DFT results

| Formula | Space group | Case | Method | Remark | Result |
|---|---|---|---|---|---|
| potassium antimonide | Fm-3m | pressure: 2 GPa | r²SCAN | - | average electron effective mass 0.19 m_e |
| KLiSe | P4/nmm | uniaxial strain ∥ [100]: +1.6%, transverse dimensions constant | PBEsol | - | lowest optical-branch frequency at the BZ center (negative for an imaginary mode) 89.81 cm^-1; ε_∞ (isotropic average) 4.115; long-wavelength index of refraction (isotropic average) 2.029 |
| Au3Ag5 | Pm | uniaxial [100] strain of +1% | PBEsol | - | lattice constant a 6.924 angstrom; b 2.840 angstrom; unit-cell edge length c 6.846 angstrom; D_calc 13.96 g/cm3; mean NN distance 2.840 angstrom; minimum distance from Au to its nearest neighbors 2.840 angstrom |
| Sc2YBAs4 | Pmmm | at 5 GPa | CHGNet 0.3.0 (machine-learned potential) | - | volume per atom 19 Å³ per atom |
| Nb3AsP2 | C2 | +0.8% biaxial strain in the (100) plane | PBEsol | - | volume per atom 16 Å³ per atom |
| Ti3Co3Ge2Si | P-6 | - | RPBE | - | volume per atom 14 Å³ per atom |
| In2AlPAs2 | Cm | - | PBE+D3(BJ) | - | volume per atom 25 Å³ per atom |
| CsKCr4As4 | C2/m | pressure: 1 GPa | PET-OMat-S (machine-learned potential) | - | volume per atom 21 Å³ per atom |
| Au3PS4 | Pmn21 | - | PBEsol | - | volume per atom 21 Å³ per atom |
| PtSTe | F-43m | - | optB88-vdW | - | calculated energy band gap 0.6 eV |
| ZnPbSSe | P3m1 | - | rev-vdW-DF2 | - | E_form -0.5 eV per atom |
| InSbSTe2 | - | 2D form | LAK | doubtful | ionisation energy 5.8 eV |